Simulation summary

We ran DFT (PBEsol) on the Ni2PdFe2 (100) surface [P4/mbm] (slab thickness = 10.1 Å) and found that its nearest-neighbor distance averaged over all atoms is 2.415 Å, its height difference between the highest and lowest nuclei in the film is 8.774 Å and its shortest interatomic distance d_min is 2.353 Å. When NbWS3Se [Pm] is calculated with r²SCAN+D3(BJ), the volume is 19 Å^3/atom. When Ni13Ti3 [P-6m2] is calculated with r2SCAN meta-GGA (remark: doubtful), the bulk modulus B_0 is 210 GPa. When a silicon-on-arsenic substitution (Si(As)) in U2AsN2 [P-3m1] (16.7% Si substitution) is calculated with HSE06 hybrid DFT, the net spin magnetisation per cell is 17 μ_B and the max. atomic spin moment m_s is 1.317 μ_B. We ran r2SCAN meta-GGA on the RhTi2 (110) surface [I4/mmm] (slab thickness = 10.7 Å) and found that its surface formation energy is 2.3 J/m². When the neutral yttrium vacancy (V(Y)) (site 1 of 3) in Sc3Y5As8 [R-3m] (32-atom supercell) is calculated with AM05, the calculated E_gap (HOMO-LUMO) is 0.000 eV. When a selenium-on-sulfur substitution (Se(S)) (site 3 of 3) in Zn6S5Te [R3] (1/20 substitution) is calculated with r2SCAN meta-GGA, the energy of substitution is 0.3 eV. When an antimony-on-mercury substitution (Sb(Hg)) in Zn2HgCdTe4 [P-4m2] (1/4 substitution) is calculated with HSE06 hybrid DFT, the calculated largest energy gap near the Fermi level is 0.976 eV and the calculated E_gap (HOMO-LUMO) is 0.000 eV. We ran r²SCAN+SOC on Sc substituting for Ti in Ta5Ti2C7 [R-3m] (25% Sc) and found that its near-Fermi-level density of states (DOS, window half-width ≈ 0.4 eV) is 0.270 states/eV per atom. We ran rev-vdW-DF2 on ordered Sn1.5Si1.5N4 [Imm2] (remark: doubtful: it includes the strain energy of another functional's geometry) and found that its formation energy per atom is -0.3 eV atom⁻¹. When neutral interstitial hydrogen (H(i)) in La2Ca3 [R-3m] (35-atom supercell) is calculated with r2SCAN meta-GGA, the maximum atomic displacement in the host lattice is 0.181 Å. We ran HISS on the ZnVSrF6 (11-20) surface [P312] (slab thickness = 10.8 Å) and found that its max. atomic spin moment m_s is 2.458 μ_B.